PET-OMAD-S (machine-learned potential) predicts that Nb₄V₂CN₅ (#156) (remark: without LO-TO splitting) has a top zone-centre optical mode of 771 cm⁻¹.
HSE06+D3(BJ) gives P2Se3 (P-3m1) (on the lattice of As2Se3) a calculated direct band gap of 0.791 eV.
HSE06 predicts that MgLa2SnO6 (R-3) (+2.4% uniaxial strain along [0001], other dimensions held) has a min. optical phonon freq. at Γ (imag. as negative) of -50.74 cm⁻¹.
HISS predicts that YAg₂In₄ (#123) has a calculated band gap Eg of 0.00 eV.